Calculated properties

DFT (PBEsol) run on AlScGa in P63/mmc (remark: without LO-TO splitting) finished: highest phonon wavenumber at q = 0 (without LO–TO splitting) = 275 1/cm
hybrid DFT (HSE06) run on YRu2SiP in I4mm, at the lattice parameters of YFe2SiP (remark: without LO-TO splitting) finished: highest phonon wavenumber at q = 0 (without LO–TO splitting) = 532 1/cm